With r2SCAN+rVV10//rev-vdW-DF2, we obtain for *CH₃CNC → *CH₂CNC + *H over Ru(0001) (remark: the same calculation in rev-vdW-DF2 missed its lab check) an activation barrier from the adsorbed reactant of 0.38 eV. Calculations on splitting of Zn(C₂H₅)₂* into Zn(C₂H₅)* and C₂H₅* on the (110) face of molybdenum with preadsorbed zinc at 14.3 × 10¹⁴ cm⁻² (lateral cell area: 1.12 nm²) with RPBE//rev-vdW-DF2 (remark: the reactant is unbound in this method, so this means little) yield an activation barrier from the adsorbed reactant of 0.12 eV. With rev-vdW-DF2, we obtain for CH₃CH₂OH* → CH₂CH₂OH* + H* on Rh(111) precovered with 9.9 CO/nm² (lateral cell area: 1.01 nm²) (remark: this method missed its lab check on clean surfaces' barriers) an activation barrier from the adsorbed reactant of 0.92 eV, a reverse activation barrier from the separately adsorbed products of 0.38 eV and an energy of the transition state less that on the clean surface, both relative to the gas of 0.27 eV. With r2SCAN+rVV10//rev-vdW-DF2, we obtain for IrF* → Ir* + F* on I-precovered Ir(111) (2.9 I/nm²) (lateral cell area: 1.03 nm²) (remark: the same calculation in rev-vdW-DF2 missed its lab check on clean surfaces' barriers) an activation barrier from the adsorbed reactant of 1.36 eV, a reverse activation barrier from the separately adsorbed products of 0.42 eV and an energy of the transition state less that on the clean surface, both relative to the gas of 0.00 eV.